DFT results

With r2SCAN+U, we obtain for trigonal CsFe3W2O11 (space group P321) a cell volume per atom of 16 Å3/atom.